short-circuited W(110)/Hf0.5Zr0.5O2(001)/W(110) capacitor with a polar Pca2_1 film, 8 cation planes thick, ordered alloy, bcc W strained to fit the film, abrupt single-domain model, polarization counted from cubic fluorite, with 1/2 O added for each outermost cation at its top interface, polarized away from the top interface, planes counted from the interface that the polarization points away from by r2SCAN+rVV10 (remark: not checked against measurements) → polar cation–anion offset (out of plane, cation plane no. 7) 0.31 Å